DFT results

crystal & system & theory & strain energy E$_{s}$ [meV atom⁻¹] & uniaxial stress (+ tensile, − compressive) [GPa] \\
\hline
c-boron phosphide & -1% uniaxial strain along [110] & PBE+D3(BJ) & 1.406 & -3.875 \\
α-cristobalite-like carbon dioxide & +1.5% uniaxial strain along [001], other dimensions held & PET-OMAD-S+D3(BJ) (machine-learned potential) & 1.095 & 3.142 \\